First-principles data

* AlHf2Mn (P4/mmm): r2SCAN meta-GGA mean atoms-in-molecules (AIM) charge on Hf 1.02 e, mean atoms-in-molecules (AIM) charge on Mn -1.18 e, mean atoms-in-molecules (AIM) charge on Al -0.85 e
* Co6Nb3Ta4 (R-3m): r2SCAN meta-GGA density of electronic states at ε_F 0.88 per eV per atom